Calculated properties

Formula, Symmetry, System, Method, Remark, Result
gas-phase dissociation Ir(C5Me5)(CO)⁺ → Ir(C5Me5) + CO⁺, -, -, ωB97M-V//ωB97X-D3(BJ), not checked against measurements; a ground state's spin is unsure, dissociation energy at 0 K 10.88 eV
formation of HCHO* and H* from adsorbed CH3O on (010)-oriented ScSi with Sc/Si surface termination (Miller indices for c < a < b), -, -, rev-vdW-DF2, -, C-H distance in the transition state (breaking bond) 1.93 Å; magnitude of the transition state's imaginary frequency (rigid slab) 617 cm-1; net Bader charge on the adsorbate in the transition state -1.25 e; zero-point correction to the forward barrier -0.21 eV
gas-phase dissociation InMe(OMe)2 → InMe(OMe) + OCH3, -, -, CCSD(T)//ωB97X-D3(BJ), not checked against measurements, bond dissociation energy at 0 K 3.19 eV
amorphous 4:2:3 indium-gallium-zinc oxide, -, "In atom (bonded to 5 O at 2.07 to 2.27 Å), no defects, quench #4", HSE06 on r2SCAN geometries, "such values missed their lab check, which had only other elements; a learned potential made the glass", quadrupole coupling C_Q of ¹¹⁵In 213 MHz
"anatase TiO2 (100) (bulk I41/amd, free-standing slab, 8 cation layers)", -, "cell: 2×1, cell area: 72 Å², HF uptake: 7 per face per cell", one-shot HSE06 on r2SCAN+rVV10 orbitals and geometries, not checked against measurements; some molecules are loosely bound and turn easily; sensitive to the arrangement of H; one-shot gaps come out too wide in this compound; the k-mesh can miss a band edge, electron affinity (mean of both faces) 4.89 eV; calculated band gap (counting any surface states) 4.3 eV
a-InGaZnO4 cooled at a rate of 270 × 10¹² K/s, -, "O atom (neighbours Ga at 1.90 Å (which has 5 O), Zn at 1.98 Å (4 O), Zn at 2.05 Å (4 O), In at 2.19 Å (5 O)), pristine, quenched model 1, 1 eV broadening, energies calibrated against the measured ZnO peak", r2SCAN with half a core hole, not checked against measurements; a learned potential made the glass, peak cross-section of the O K-edge absorption (1st of 3 peaks) 1.06 Mb; peak cross-section of the O K-edge absorption (2nd of 3 peaks) 1.17 Mb; peak cross-section of the O K-edge absorption (3rd of 3 peaks) 1.08 Mb
OsAl, Pm-3m, Os vacancy defect, DFT-PBEsol, the same calculation in r2SCAN missed its lab check on diffusion in compounds, effective formation energy (stoichiometric crystal at 300 °C) 1.52 eV
isolated neutral Li–Pt atom pair, -, "lowest state found, E(AB) − E(A) − E(B)", scalar-relativistic LDA, not checked against measurements, interaction energy (0.4 Å apart) 726.2 eV; interaction energy (0.45 Å apart) 518.5 eV; interaction energy (0.5 Å apart) 377.2 eV; interaction energy (0.6 Å apart) 209.5 eV
an isolated pair of neutral Ga and Re atoms, -, "lowest electronic state found, relative to the separate atoms", scalar-relativistic MP2, "not checked against measurements; lacks spin-orbit coupling, which matters here", interaction energy (1.8 Å apart) 3.838 eV; interaction energy (2 Å apart) 0.961 eV; interaction energy (2.2 Å apart) -0.030 eV
oxygen vacancy in amorphous In–Ga–Zn–O (In:Ga:Zn = 1:3:2), -, sample mean, HISS + transition-state theory with r2SCAN prefactors, a learned potential made the glass; not checked against measurements, "log10 of the defect's diffusivity in cm²/s (charge +2, at 100 °C) -24.9; log10 of the defect's diffusivity in cm²/s (charge +2, at 200 °C) -19.9; log10 of the defect's diffusivity in cm²/s (charge +2, at 300 °C) -16.6; log10 of the defect's diffusivity in cm²/s (charge +2, at 400 °C) -14.4"
amorphous 2:2:1 indium-gallium-zinc oxide, -, "Zn atom (neighbours O at 1.92, 1.98, 2.01 and 2.49 Å; H at 1.68 Å; nearest metal Ga at 2.87 Å; 1.68 Å from the defect) at interstitial H (charge -1; as H on metal; nearest metals Zn at 1.7 Å, Ga at 1.7 Å, Ga at 3.1 Å, Ga at 3.4 Å and Zn at 3.5 Å)", r2SCAN ΔSCF, "not checked against measurements; a learned potential made the glass; usually not the lowest form at this charge; without the cell's charged background, about 0.2 eV higher per unit of positive charge", core-level Zn 2p binding-energy shift (relative to its element's mean in the defect-free film) -0.07 eV
clean W(110) surface, -, "reaction Mo(NtBu)2(NMe2)2 → Mo(NtBu)(NMe2)2* + NtBu* (Mo(NtBu)2(NMe2)2 = bis(tert-butylimido)bis(dimethylamido)molybdenum) at a full inhibitor layer of acetylacetone (enol) (bound by Hacac → C5H7O2* + ½ H2; 2.7 per nm²), less one molecule per cell,, 1.48 nm² periodic slab, gas held at 10 Pa", transition-state theory on optB88-vdW//r2SCAN+rVV10, "not checked against measurements; the inhibitors move aside, over an unknown barrier; the product can fall back, so it assumes a further step that takes 1 s; with estimated vibrations", "log10 of the net rate per site in s⁻¹, ignoring competing reactions (150 °C) -22.8; log10 of the net rate per site in s⁻¹, ignoring competing reactions (250 °C) -22.2; log10 of the net rate per site in s⁻¹, ignoring competing reactions (350 °C) -21.8"
glassy In2O3, -, "H atom (of a hydroxyl; nearest O at 0.970 and 2.29 Å; its O has In at 2.23 Å (which has 6 O), In at 2.32 Å (6 O), In at 2.33 Å (6 O)) at interstitial H (charge +1; as a hydroxyl; nearest metals In at 2.5 Å, In at 2.6 Å, In at 2.7 Å, In at 2.8 Å and In at 3.0 Å)", LAK on r2SCAN geometries, "such values missed their lab check, which had only other elements; a learned potential made the glass", quadrupole coupling C_Q of ²H 0.290 MHz; field-gradient asymmetry η 0.03
polar orthorhombic (Pca21) Hf0.5Zr0.5O2 with Ga on 6.25% of the cation sites and compensating vacancies on 1.56% of the O sites, -, "clamped to the polar phase's (001) plane at 0% biaxial strain, in its own lowest orientation, one quasi-random Hf15Zr15Ga2O63 cell", r2SCAN+rVV10, -, effective coordination number of O 3.3; mean bond length of O 2.122 Å
Ir_4/α-cristobalite SiO2(101) with 4.9 single Si–OH groups per nm², -, "lowest-energy structure found, unreacted with the surface", DFT-PBEsol, the same calculation in r2SCAN+rVV10 missed its lab check; may include a change of the surface itself; rests on an intact structure that is metastable against reacting with the surface, binding energy per atom against isolated adatoms (positive if bound) 2.52 eV; energy to detach one atom as an isolated adatom 4.14 eV
gas-phase ion-pair formation e⁻ + GeCl3(OiPr) → GeCl2(OiPr)⁺ + Cl⁻ + e⁻, -, -, ωB97M-V//ωB97X-D3(BJ), not checked against measurements, thermochemical threshold energy at 0 K 8.12 eV
Cl at the coincidence interface of Ru(0001) with Al-terminated α-Al2O3(0001), -, "one solute atom per 0.76 nm², with Al2O3 strained -1.6% and -1.6% to fit a 3:1 surface-cell match at 30° rotation", DFT-PBEsol, "not checked against measurements; an idealized interface, with no sites tried inside the Al2O3; the cell's two interfaces act on each other across the thin layer; a lower structure may exist", segregation energy from a substitutional site in bulk Ru (negative if bound) (most stable site) -1.80 eV
gaseous Cu2(C14H25N2O)2 in the saturated vapor over solid Cu2(C14H25N2O)2 (C14H25N2O has SMILES COC(=NC1CCCCC1)[N-]C1CCCCC1), -, "molecular crystal, space group P21/c, Z = 2 in the primitive cell", r2SCAN+rVV10//rev-vdW-DF2, the same calculation in rev-vdW-DF2 missed its lab check on differences between like compounds; melting and decomposition are ignored; a very soft mode may overstate the entropy and pressure, mole fraction (at the temperature where the vapor pressure is 1 Torr) 1
"indium gallium oxide (amorphous, 1 In per 1 Ga)", -, "O atom (bonded to 2 In and 2 Ga at 1.85 to 2.35 Å), no defects, quench #2", HSE06 on r2SCAN geometries, such values missed their lab check; a learned potential made the glass, quadrupole coupling C_Q of ¹⁷O -2.12 MHz
rutile TiO2, -, "(111) film strained 50% of the way to the lattice of RuO2, space group C2/m, the ideal rutile cell's axes a ≤ b", DFT (LDA), the same calculation in r2SCAN+rVV10 missed its lab check; its symmetry isn't settled; r2SCAN+rVV10 missed a lab check of how strain shifts anatase's soft mode; undoped rutile TiO2 comes out much too soft, soft-mode frequency along a 103 cm-1; soft-mode frequency along b 103 cm-1; soft-mode frequency along c 74 cm-1; soft-mode share of the ionic permittivity along a 0.63; soft-mode share of the ionic permittivity along b 0.63; soft-mode share of the ionic permittivity along c 0.53
amorphous In-Ga-Zn oxide (In:Ga:Zn = 1:3:6), -, "O atom (bonded to 1 Ga and 3 Zn; 3.41 Å from the defect) at an O vacancy (charge 0; the missing O was bonded to 1 Ga and 3 Zn; nearest metals Zn at 1.4 Å, Zn at 1.6 Å, Zn at 2.0 Å, Ga at 2.5 Å and Zn at 2.9 Å)", DFT-r2SCAN, such values missed their lab check; a learned potential made the glass, quadrupole coupling C_Q of ¹⁷O -2.17 MHz; field-gradient asymmetry η 0.66
gaseous arsine (AsH3), -, "As atom (bonded to 3 H), free molecule", r2SCAN ΔSCF on r2SCAN+rVV10 geometries, "its lab check passed, but lacked some of these elements; its calibration, in a metal, may not carry over", "core-level As 3d5/2 binding energy (from the vacuum level, calibrated to one measured line) 48.95 eV"
gaseous ScH, -, name: scandium monohydride, ωB97M-V//ωB97X-D3(BJ), not checked against measurements; a ground state's spin is unsure; spin-contaminated, adiabatic ionization energy 6.22 eV; vertical electron affinity 0.52 eV; adiabatic electron affinity 0.63 eV
"As dangling bond backed by one As atom, one Ga atom and one In atom near the Al2O3 interface with the As-terminated (001) face of In0.5Ga0.5As", -, "1.3 Å into the In0.5Ga0.5As from interface 1, the upper As-terminated (001) face of In0.5Ga0.5As against Al2O3, total charge 0, reaction: As-H + H′2 → As-H′ + HH′", RPBE, one path at one site in one model; not checked against measurements, energy of the initial state relative to the neutral passivated site alone and H2 in the gas 0.43 eV; energy of the transition state relative to the neutral passivated site alone and H2 in the gas 2.47 eV; energy of the final state relative to the neutral passivated site alone and H2 in the gas 0.90 eV